crystal & space group & case & method & calculated band gap [eV] & experimental value \\
\hline
Hg2CdTe3 & C2 & - & PBEsol & 0.66 & - \\
Pb2ZrTiO6 (PZT 50/50) & Cm & - & vdW-DF2 & 2.79 & - \\
fluorite-type Al2Cu & Fm-3m & +3% biaxial strain in the (001) plane & PBEsol & 0.00 & unstrained Al2Cu (Al2Cu type, I4/mcm): band gap = 0 eV (a metal, no gap) \\
Hf2S6Zr & - & two-dimensional crystal, +0.75% in-plane biaxial strain & HSEsol & 1.98 & - \\
Li5O5Sb & C2/m & - & HSE06 & 4.76 & - \\
CsSnI2Br & Imma & Imma order & PBE0@PBE & 1.30 & CsSnI2Br (phase not stated): optical gap = 1.37 eV (Tauc plot) \\
Ba3Nb2O9Sn & P-3m1 & - & PBE0 & 2.70 & - \\
Al2GaInO6 & Cm & (001)-plane biaxial strain: +2%, cell clamped out of plane & HSE06@PBE & 3.57 & - \\
Cd3S5SeZn3 & P3m1 & ε_[11-20] = +2%, uniaxial & LDA & 0.98 & - \\
AlB4InSb6 & Cm & - & PBEsol & 0.00 & - \\
KLaHf2O6 & Amm2 & at 8 GPa & PBE0@PBE & 6.04 & - \\
Ni2SSe & P4mm & - & HSE03 & 0.00 & - \\